Computed values

PBEsol gives Cl substituting for P in wurtzite GaP (space group P63mc) (1 in 18) a substitution energy of 1.80 eV.

PET-OMAD-S (machine-learned potential) gives a titanium-on-tantalum substitution (next to 10 Co and 2 Rh) in Co$_{8}$RhTa$_{3}$ (space group P2/m, No. 10) (1 in 6) a substitution energy of -0.17 eV.

PBEsol gives a magnesium-on-beryllium substitution in BeSr$_{3}$N$_{2}$O (space group P4/mmm, No. 123) (1 in 4) a substitution energy of 2.15 eV.

PBEsol gives a hafnium-on-niobium substitution in Cu$_{4}$RhNb (space group F-43m, No. 216) (1 in 4) a substitution energy of -1.14 eV.

HSE06 predicts that an indium-on-silicon substitution in Sc$_{6}$SiS$_{5}$ (space group C2/m, No. 12) (1 in 4) (remark: doubtful: it includes the strain energy of another functional's geometry) has a substitution energy of 2.06 eV.

SOGGA gives an antimony-on-germanium substitution (4-fold site) in Ir$_{4}$ScSr$_{2}$Ge$_{3}$ (space group P-4m2, No. 115) (1 in 12) a substitution energy of -0.35 eV.

PBEsol predicts that an arsenic-on-sulfur substitution (site 3 of 4) in SnPb$_{7}$S$_{8}$ (space group P4/mmm, No. 123) (1 in 16) (remark: doubtful) has a substitution energy of 1.57 eV.

PBEsol gives a tantalum-on-iron substitution in FeSi$_{2}$ (iron disilicide) (space group P4/mmm, No. 123) (1 in 8) a substitution energy of 2.73 eV.

OFR2 predicts that a tin-on-phosphorus substitution (next to 3 Al and 1 Ga) in AlGa$_{2}$PSb$_{2}$ (space group P1, No. 1) (1 in 6) (remark: doubtful: it includes the strain energy of another functional's geometry) has a substitution energy of 1.44 eV.

MACE-MPA-0 (machine-learned potential) predicts that a vanadium-on-titanium substitution (next to 2 Al, 12 Co and 2 Ti) in AlCo$_{8}$TaTi$_{2}$ (space group Pmm2, No. 25) (1 in 4) has a substitution energy of 1.01 eV.

rMS-RPBEl gives a lead-on-indium substitution in InPd$_{6}$Mn (space group P4/mmm, No. 123) (1 in 4) (remark: doubtful: it includes the strain energy of another functional's geometry) a substitution energy of 0.76 eV.

SCAN gives a bismuth-on-tantalum substitution in TaSi$_{4}$C$_{5}$ (space group P3m1, No. 156) (1 in 4) (remark: doubtful: it includes the strain energy of another functional's geometry) a substitution energy of 4.47 eV.

r2SCAN predicts that a tungsten-on-copper substitution in stannite-type SnHgCu$_{2}$Te$_{4}$ (1 in 8) (remark: doubtful) has a substitution energy of 3.32 eV.

SevenNet-l3i5 (machine-learned potential) predicts that a silicon-on-indium substitution in GaInMgO$_{4}$ (space group Imma, No. 74) (1 in 4) has a substitution energy of -1.64 eV.

HSE06 predicts that an arsenic-on-silicon substitution in AlMn$_{2}$Si (space group P4/mmm, No. 123) (1 in 8) (remark: doubtful: it includes the strain energy of another functional's geometry) has a substitution energy of 0.82 eV.

r2SCAN predicts that a molybdenum-on-vanadium substitution in VAgSrO$_{4}$ (space group P2$_{1}$/m, No. 11) (1 in 4) has a substitution energy of 2.71 eV.

PBEsol predicts that a nitrogen-on-oxygen substitution (next to 2 Bi and 1 In) in BiInO$_{4}$ (space group Cmmm, No. 65) (1 in 16) has a substitution energy of 4.30 eV.

r2SCAN gives a germanium-on-antimony substitution in La$_{3}$Sb (space group Pm-3m, No. 221) (1 in 8) a substitution energy of 1.13 eV.

PET-OMat-S (machine-learned potential) predicts that a silicon-on-aluminum substitution (3-fold site) in Al$_{2}$La$_{3}$I$_{2}$ (space group P-1, No. 2) (1 in 8) has a substitution energy of -0.71 eV.

PBEsol predicts that an antimony-on-zinc substitution (site 2 of 6) in Zn$_{6}$MgSe$_{5}$Te$_{2}$ (space group R3m, No. 160) (1 in 18) has a substitution energy of 2.37 eV.

PET-OMAD-S (machine-learned potential) predicts that a scandium-on-titanium substitution in corundum-type dititanium trioxide (1 in 16) has a substitution energy of -1.19 eV.

SOGGA11 gives an arsenic-on-antimony substitution (site 2 of 3) in Y$_{6}$Sb$_{5}$Se (space group C2/m, No. 12) (1 in 15) (remark: doubtful: it includes the strain energy of another functional's geometry) a substitution energy of -0.77 eV.

MS-PBEl gives an aluminum-on-molybdenum substitution in MoNbSi$_{2}$C$_{4}$ (space group P3m1, No. 156) (1 in 4) (remark: doubtful: it includes the strain energy of another functional's geometry) a substitution energy of -1.49 eV.

GAM gives an iodine-on-bromine substitution (site 2 of 3) in AuLa$_{4}$Br$_{5}$ (space group C2/m, No. 12) (1 in 15) (remark: doubtful: it includes the strain energy of another functional's geometry) a substitution energy of 0.48 eV.

MS-B86bl predicts that a lanthanum-on-barium substitution in CuBaGe$_{3}$ (space group I4mm, No. 107) (1 in 5) (remark: doubtful: it includes the strain energy of another functional's geometry) has a substitution energy of -0.54 eV.

HSE06 predicts that a strontium-on-niobium substitution in fergusonite yttrium orthoniobate (space group C2/c, No. 15) (1 in 4) (remark: doubtful: it includes the strain energy of another functional's geometry) has a substitution energy of 8.93 eV.

rVV10 gives a bromine-on-iodine substitution (site 3 of 3) in GaI$_{2}$ (digallium tetraiodide) (space group Cm, No. 8) (1 in 16) a substitution energy of -0.35 eV.

HSE06 predicts that a palladium-on-iridium substitution in Ir$_{3}$V (space group Pm-3m, No. 221) (1 in 24) has a substitution energy of 0.81 eV.

r2SCAN predicts that a ruthenium-on-rhodium substitution in NiRh$_{2}$MgC (space group P4/mmm, No. 123) (1 in 12) has a substitution energy of 0.72 eV.

HSE06 gives an arsenic-on-phosphorus substitution in NiIrCaP$_{2}$ (space group I-4m2, No. 119) (1 in 10) a substitution energy of 0.36 eV.

AM05 gives a ruthenium-on-iridium substitution in CoIrSr$_{2}$Si$_{2}$ (space group P-4m2, No. 115) (1 in 4) (remark: doubtful: it includes the strain energy of another functional's geometry) a substitution energy of 0.62 eV.

BEEF-vdW gives an iron-on-indium substitution in CuAu-ordered copper indium disulfide (space group P-4m2, No. 115) (1 in 8) (remark: doubtful: it includes the strain energy of another functional's geometry) a substitution energy of 0.73 eV.